DFT results

Within DFT (r2SCAN), the zirconium chromium oxide Zr3CrO in Cmcm, no. 63 is found to have a DOS near E_F (about ±0.4 eV) of 0.845 states/eV per atom, a Hill-averaged shear modulus G_H of 76.26 GPa, a Young's modulus E in the Hill approximation of 196.5 GPa, a Poisson's ratio (Voigt–Reuss–Hill average) of 0.288, a v_L (polycrystal) of 6.088 km/s and a transverse wave speed c_T in a polycrystalline solid of 3.321 km/s.
Within hybrid DFT (HSE06), I substituting for Se (next to 2 Ca and 4 La) in calcium lanthanum selenide CaLa3Se4 in Cmmm, no. 65 (site fraction 1/16) is found to have a DOS near E_F (about ±0.4 eV) of 0.421 states/eV per atom.
Within TPSS, a neutral missing Te atom in Mg2Cd2S3Te in Cmmm, no. 65 (supercell of 32 atoms) is found to have a DOS near E_F (about ±0.4 eV) of 0.094 states/eV per atom.
Within DFT (r2SCAN), a neutral N interstitial in PtAgBi2O6 in R3 (30-atom cell) is found to have a DOS near E_F (about ±0.4 eV) of 0.289 states/eV per atom.